At the r2SCAN meta-GGA level, YIrAl4Ge2 (space group R-3m) shows an average interband dielectric loss factor ε″ over the 800–2500 nm band of 14.
At the r2SCAN meta-GGA level, ZrCr2 (space group I41/amd) shows an average interband dielectric loss factor ε″ over the 800–2500 nm band of 43.
At the r2SCAN meta-GGA level, Y4Ni2InGe4 (space group C2/m) shows an average interband dielectric loss factor ε″ over the 800–2500 nm band of 25.
At the r2SCAN meta-GGA level, MgRhSn2 (space group Cmcm) shows an average interband dielectric loss factor ε″ over the 800–2500 nm band of 24.
According to r2SCAN meta-GGA, Mg2FeCo3 (space group R-3m) has an average interband dielectric loss factor ε″ over the 800–2500 nm band of 39.
According to r2SCAN meta-GGA, ZrTa2Pd9 (space group I4/mmm) has an average interband dielectric loss factor ε″ over the 800–2500 nm band of 13.
According to r2SCAN meta-GGA, HfVN (space group P4/nmm) has an average interband dielectric loss factor ε″ over the 800–2500 nm band of 23.
According to r2SCAN meta-GGA, La2Al2Ge3 (space group C2/m) has an average interband dielectric loss factor ε″ over the 800–2500 nm band of 18.
According to r2SCAN meta-GGA, Ca3Ir3Zn (space group Cmcm) has an average interband dielectric loss factor ε″ over the 800–2500 nm band of 23.
According to r2SCAN meta-GGA, Y2MgHfN (space group P4/mmm) has an average interband dielectric loss factor ε″ over the 800–2500 nm band of 14.
According to r2SCAN meta-GGA, HfSi (space group Cmcm) has an average interband dielectric loss factor ε″ over the 800–2500 nm band of 38.
According to r²SCAN+rVV10, NiCo2Te6 (space group P-31m) has an average interband dielectric loss factor ε″ over the 800–2500 nm band of 27.